Calculated properties

## Na6O(AsO4)Br [F-43m, #216]
DFT (r2SCAN) results
mean Bader effective charge Q_B of Na: 0.86 e
mean Bader effective charge Q_B of As: 2.77 e
mean Bader effective charge Q_B of O: -1.41 e
mean Bader effective charge Q_B of Br: -0.90 e

## Ti2FePdSb2 [I-42d]
DFT (r2SCAN) results
mean Bader effective charge Q_B of Ti: 1.37 e
mean Bader effective charge Q_B of Fe: -0.74 e
mean Bader effective charge Q_B of Pd: -1.20 e
mean Bader effective charge Q_B of Sb: -0.40 e

## C8H18N3S3V [P2_1, #4]
r²SCAN+rVV10 results
mean Bader effective charge Q_B of N: -0.80 e
mean Bader effective charge Q_B of H: 0.04 e
mean Bader effective charge Q_B of V: 1.72 e
mean Bader effective charge Q_B of C: 0.16 e
mean Bader effective charge Q_B of S: -0.46 e

## Zn2P2S7 [C2, #5]
DFT (r2SCAN) results
mean Bader effective charge Q_B of Zn: 0.97 e
mean Bader effective charge Q_B of P: 1.59 e
mean Bader effective charge Q_B of S: -0.73 e

## Ca5SnCl12 [C2/m, #12]
r²SCAN+rVV10 results
mean Bader effective charge Q_B of Ca: 1.60 e
mean Bader effective charge Q_B of Sn: 1.34 e
mean Bader effective charge Q_B of Cl: -0.78 e

## CsZrPS5 [P-1, #2]
r²SCAN+rVV10 results
mean Bader effective charge Q_B of Cs: 0.83 e
mean Bader effective charge Q_B of Zr: 2.17 e
mean Bader effective charge Q_B of P: 1.65 e
mean Bader effective charge Q_B of S: -0.93 e

## Mg2Pt4Al3 [Cmce, #64]
DFT (r2SCAN) results
mean Bader effective charge Q_B of Mg: 1.64 e
mean Bader effective charge Q_B of Pt: -2.36 e
mean Bader effective charge Q_B of Al: 2.05 e

## ScTiRh6 [P4/mmm, #123]
DFT (r2SCAN) results
mean Bader effective charge Q_B of Sc: 1.61 e
mean Bader effective charge Q_B of Ti: 1.57 e
mean Bader effective charge Q_B of Rh: -0.53 e

## LiIn2PaTe4 [P2/m, #10]
r²SCAN+rVV10 results
mean Bader effective charge Q_B of Li: 0.90 e
mean Bader effective charge Q_B of In: 0.56 e
mean Bader effective charge Q_B of Pa: 1.83 e
mean Bader effective charge Q_B of Te: -0.96 e

## C3H4N9O3Rb [P-1, #2]
r²SCAN+rVV10 results
mean Bader effective charge Q_B of Rb: 0.90 e
mean Bader effective charge Q_B of C: 0.94 e
mean Bader effective charge Q_B of O: -0.73 e
mean Bader effective charge Q_B of N: -0.34 e
mean Bader effective charge Q_B of H: 0.37 e

## Cr2CoIr [Pmm2, #25]
DFT (r2SCAN) results
mean Bader effective charge Q_B of Cr: 0.75 e
mean Bader effective charge Q_B of Co: -0.30 e
mean Bader effective charge Q_B of Ir: -1.20 e

## NiPtGa [P6_3/mmc, #194]
DFT (r2SCAN) results
mean Bader effective charge Q_B of Ni: -0.01 e
mean Bader effective charge Q_B of Pt: -0.69 e
mean Bader effective charge Q_B of Ga: 0.69 e